[EAM (force field)] Mo3Al5 (space group P4/mmm): elastic tensor component C44 = 29.49 GPa, Poisson's ratio (Voigt–Reuss–Hill average) = 0.349
[SevenNet-0 (machine-learned potential)] MgZn5S6 (space group R3, No. 146): elastic tensor component C44 = 24.80 GPa